Simulation summary

We ran r²SCAN on RbPoO2(OH) in P-1, No. 2 and found that its formation enthalpy is -1.29 eV atom⁻¹. When Cu2TeS in P-4m2, No. 115 is calculated with r²SCAN, the formation enthalpy is -0.19 eV atom⁻¹.